First-principles data

AgGaNBr (R3m), (11-20) surface, 8.3 Å film; DFT-PBEsol; E_surf: 0.40 J m-2
vacancy-ordered double perovskite Cl6Cs2Sn (#225), rubidium dopant on a cesium site, substitution level 1/8; DFT-PBE; energy of substitution: 0.20 eV
Ga3KNa (#139); DFT (LDA); volume: 23.9 A^3/atom
WMoS4, sheet; hybrid DFT (HSE06); IP: 6.29 eV
2H-Ag, (0001)-oriented surface, 12.0 Å thick film; DFT-PBE; average distance from each atom to its closest neighbor: 2.921 Å; slab thickness d between the centres of the outermost atoms: 9.510 Å; minimum atomic pair distance r_min: 2.919 Å
ordered Ge0.5Si4.5C2 (#8), phosphorus dopant on a silicon site (site 4 of 9), substitution level 1/18; DFT-PBEsol (remark: doubtful: it relaxed to a cell whose proportions differ from the given one's by over 8%); electronic density of states near the Fermi level (within about 0.4 eV): 0.154 states/eV per atom
Cu2S3Sn (#9), (010)-oriented surface, 17.2 Å thick film; DFT (LDA) (remark: doubtful: it includes the strain energy of another functional's geometry); E_surf: 0.65 J m-2
Cu3Ni2 (#12), (001)-oriented surface, 4.0 Å thick film; r2SCAN+rVV10; E_vac − E_F: 4.65 eV
hexagonal Bi2Ge2Te5; hybrid DFT (HSE06); calculated largest eigenvalue gap in the neighborhood of the Fermi level: 1.025 eV; calculated electronic gap between occupied and empty levels: 1.025 eV
SnSi2O6 (C2), Ga substituting for Sn, 1 in 4; DFT-PBE; calculated largest eigenvalue gap in the neighborhood of the Fermi level: 3.187 eV; calculated electronic gap between occupied and empty levels: 0.000 eV
ordered Sn0.25Si0.75 (#10), (100)-oriented surface, 22.8 Å thick hydrogen-passivated film; DFT (LDA) (remark: doubtful: it includes the strain energy of another functional's geometry); surface formation energy with respect to the bulk and H2 molecules: 0.142 J m-2
C3NbSi2 (#156), neutral silicon vacancy (site 2 of 2), 24-atom supercell, elemental reference states; PET-OMAD-S (machine-learned potential); ΔE_f: 6.14 eV
Co3S4 (#141), iron dopant on a cobalt site (6-fold site), substitution level 1/12; DFT-PBEsol (remark: doubtful: the cells may differ in a second way, such as a distortion that only some of them made, so their differences needn't come from the stated change); energy of substitution: 0.15 eV
Pb7S6Se (C2/m); DFT-PBEsol (remark: doubtful: it includes the strain energy of another functional's geometry); formation energy: -0.54 eV/atom
beta-GaInO3; DFT-PBEsol (remark: doubtful: it includes the strain energy of another functional's geometry); formation energy: -1.81 eV/atom
F4LiV (#88), (110)-oriented surface, 6.9 Å thick film; DFT-PBEsol; E_vac − E_CBM: 3.96 eV